Computed values

r²SCAN-D4//PBE0-D3(BJ) predicts that the gas-phase reaction NbCl5(NCMe) → NbCl5 + MeCN (NCMe: acetonitrile) (remark: not checked against measurements) has a BDE_298 of 69.0 kJ mol⁻¹.
r²SCAN-D4//PBE0-D3(BJ) gives the gas-phase reaction LaCl2(NMe2) → LaCl2 + NMe2 (remark: not checked against measurements) a BDE_298 of 346.0 kJ mol⁻¹.
r²SCAN-D4//PBE0-D3(BJ) gives the gas-phase reaction Co(MeCp)(cod) → Co(MeCp) + cod (cod: 1,5-cyclooctadiene) (remark: not checked against measurements) a BDE_298 of 336.2 kJ mol⁻¹.
r²SCAN-D4//PBE0-D3(BJ) gives the gas-phase reaction S(OtBu)2 → S(OtBu) + OtBu (remark: not checked against measurements) a BDE_298 of 250.3 kJ mol⁻¹.
r²SCAN-D4//PBE0-D3(BJ) gives the gas-phase reaction PH2(SH) → PH2 + SH (remark: not checked against measurements) a BDE_298 of 268.6 kJ mol⁻¹.
ωB97M(2)//PBE0-D3(BJ) predicts that the gas-phase reaction SnMe3(acac) → SnMe3 + acac (acac: acetylacetonato) (remark: not checked against measurements) has a BDE_298 of 324.5 kJ mol⁻¹.
CCSD(T)//PBE0-D3(BJ) predicts that the gas-phase reaction LiEt → Li + Et (remark: not checked against measurements) has a BDE_298 of 168.2 kJ mol⁻¹.
r²SCAN-D4//PBE0-D3(BJ) gives the gas-phase reaction Si(CH2SiMe3)Cl3 → SiCl3 + CH2SiMe3 a BDE_298 of 363.2 kJ mol⁻¹.